Calculated properties

* O vacancy with added NH near the interface of amorphous Al2O3 on bixbyite In2O3(001), in the bixbyite In2O3 region, d = 0.0 Å from interface 1: TASK (remark: one site in one model; one charge is only metastable; the glass itself may hold the carrier; involves a charge at which the stack's own anions bond to each other; the same calculation in HSE06 missed its lab check) thermodynamic charge transition level ε(+2/+1) above the valence-band maximum of bixbyite In2O3 -0.53 eV, thermodynamic charge transition level ε(+2/0) above the valence-band maximum of bixbyite In2O3 -0.33 eV